DFT results

Q: What does r2SCAN give for Zn on the Ga site (ZnGa) in GaIn3P2Sb2 (R3m) (1 out of 4)?
A: The lattice constant a is 4.301 Å, the lattice constant c is 42.78 Å, the mean distance from the doped site to its 4 nearest neighbours is 2.546 Å and the change in volume per atom is -0.622 %.

Task: estimate the r2SCAN result for Pt substituting for In in InN (F-43m) (1 in 27).
Answer: lattice constant a 4.996 Å

Task: estimate the r2SCAN result for Cr on the Si site (CrSi) in Ag2O4SiZn (Pc) (1 out of 4).
Answer: lattice constant a 5.493 Å, lattice constant b 5.478 Å, lattice constant c 8.817 Å, mean distance from the doped site to its 4 nearest neighbours 1.774 Å and change in volume per atom 1.303 %

Task: estimate the r2SCAN result for Sb on the As site (SbAs) in As2Cu3Fr3 (R-3m) (1 out of 8).
Answer: lattice constant a 6.499 Å, lattice constant c 21.46 Å, mean distance from the doped site to its 3 nearest neighbours 2.526 Å and change in volume per atom 1.713 %

Task: estimate the r2SCAN result for P substituting for S (site 4 of 4) in Zr2CoS4 (Cm) (5% P).
Answer: lattice constant a 13.34 Å, lattice constant b 3.673 Å, lattice constant c 6.332 Å, mean distance from the doped site to its nearest neighbour 2.246 Å and change in volume per atom 1.417 %

Task: estimate the PBEsol result for GeHgSe (Pmn2_1).
Answer: lattice constant a 3.747 Å, lattice constant b 7.104 Å, lattice constant c 5.574 Å, density 7.883 g/cm³, mean distance to the nearest neighbour 2.719 Å and shortest distance between two atoms 2.589 Å

Q: What does r2SCAN give for Ir on the Pt site (IrPt) in PtTi3 (Pm-3n) (12.5% Ir-doped)?
A: The lattice constant a is 5.019 Å, the mean distance from the doped site to its 12 nearest neighbours is 2.788 Å and the change in volume per atom is -0.183 %.

Q: What does r2SCAN give for Sn on the Te site (SnTe) in stannite CdCu2GeTe4 (1 out of 16)?
A: The lattice constant a is 6.172 Å, the lattice constant c is 12.03 Å, the mean distance from the doped site to its 4 nearest neighbours is 2.672 Å and the change in volume per atom is -0.197 %.

Task: estimate the r2SCAN result for As on the Se site (AsSe) (8-fold site) in Se2Zr (P4/nmm) (1 out of 16).
Answer: lattice constant a 4.229 Å, lattice constant c 7.213 Å, mean distance from the doped site to its 8 nearest neighbours 2.850 Å and change in volume per atom -1.470 %

Task: estimate the r2SCAN result for K3NbO9Ta2 (Cmmm).
Answer: lattice constant a 5.646 Å, lattice constant b 16.94 Å and lattice constant c 3.992 Å

Q: What does r2SCAN give for B2Ti3 (P4/mbm)?
A: The lattice constant a is 6.035 Å and the lattice constant c is 3.223 Å.

Measurements on CSi (alpha, wurtzite, P63mc) find a density of 3.21 g/cm³ (300 K).
Task: estimate the r2SCAN result for CSi (P4_2/mnm).
Answer: lattice constant a 5.287 Å, lattice constant c 3.075 Å, density 3.098 g/cm³, mean distance to the nearest neighbour 1.859 Å and mean distance from Si to its 4 nearest neighbours 1.882 Å